Pt (No. 225) (ε_[111] = +2%, uniaxial) was studied in MEAM (force field), where its E(ε) − E(0) equals 3.771 meV atom⁻¹ and its uniaxial tensile stress (negative in compression) equals 3.950 GPa.
Within DFT (PBEsol), chalcopyrite GaAgS2 (ε_[110] = -1.2%, uniaxial) is found to have an E(ε) − E(0) of 0.662 meV atom⁻¹ and a uniaxial tensile stress (negative in compression) of -0.840 GPa.
CdPb3S2Se2 (No. 160) (+3.6% [11-20]/[1-100] shear strain) was studied in DFT-LDA, where its E(ε) − E(0) equals 2.755 meV atom⁻¹ and its shear stress equals 1.002 GPa.
Within DFT (PBEsol), GaIrTiMg (No. 216) (ε_[111] = -1%, uniaxial) is found to have an E(ε) − E(0) of 1.492 meV atom⁻¹ and a uniaxial tensile stress (negative in compression) of -2.989 GPa.
Within rev-vdW-DF2, rhombohedral BN (ε_[11-20] = +1%, uniaxial) is found to have an E(ε) − E(0) of 2.217 meV atom⁻¹ and a uniaxial tensile stress (negative in compression) of 8.230 GPa.
Y6P3TeS2 (No. 12) (+3.38% [100]/[010] shear strain) was studied in PET-OMAD-S (machine-learned potential), where its E(ε) − E(0) equals 4.239 meV atom⁻¹ and its shear stress equals 1.825 GPa.
Within DFT (PBEsol), 3R-AlCuO2 (ε_[11-20] = -0.8%, uniaxial) is found to have an E(ε) − E(0) of 0.548 meV atom⁻¹ and a uniaxial tensile stress (negative in compression) of -2.232 GPa.
Within r²SCAN+rVV10, InGeSbSe4 (R3m) (+4.5% shear strain between [11-20] and [0001]) is found to have an E(ε) − E(0) of 2.640 meV atom⁻¹ and a shear stress of 0.734 GPa.
Within Tersoff (force field), SiGe (P4322) (+2.4% uniaxial strain along [001]) is found to have an E(ε) − E(0) of 4.077 meV atom⁻¹ and a uniaxial tensile stress (negative in compression) of 2.584 GPa.
Within r2SCAN meta-GGA, BiLi2NaBr6 (No. 148) ((0001) biaxial strain, ε_∥ = +2.25%, ε_⊥ = 0) is found to have an E(ε) − E(0) of 4.109 meV atom⁻¹ and an avg. in-plane stress (+ = tension) of 0.946 GPa.
Within DFT-LDA, B1 PbS (-2% (111) biaxial strain) is found to have an E(ε) − E(0) of 4.929 meV atom⁻¹ and an avg. in-plane stress (+ = tension) of -1.591 GPa.
Within PET-OMat-S (machine-learned potential), B-V2O5 (+3% (010) biaxial strain) is found to have an E(ε) − E(0) of 13.70 meV atom⁻¹ and an avg. in-plane stress (+ = tension) of 6.682 GPa.